Computed values

Ba2MgSr [P4/mmm]
functional: LDA
density of electronic states g(E) within roughly 0.2 eV on either side of the Fermi level: 1.255 states/eV per atom
mean carrier speed at the Fermi energy: 2.485 10⁵ m/s

Ba3Cu2Si4 (001) surface [C2/m], 8.7 Å thick film
functional: LDA
density of electronic states g(E) within roughly 0.2 eV on either side of the Fermi level: 0.742 states/eV per atom